First-principles data

With GGA-PBEsol, we obtain for the band of the O-H stretch of OH bonded to Hf and Si (one mode per cell) at the reacting site before the step O-Hf(OMe)3* → O-HfH(OMe)2* + H2C=O (earlier: Hf(OMe)4 monomer binds at O-H and loses OMe as MeOH) on Q³ α-cristobalite SiO2(101) surface (4.9 SiOH nm⁻²) (A_cell = 1.6 nm²) a mean length of the stretching bonds of 0.985 Å.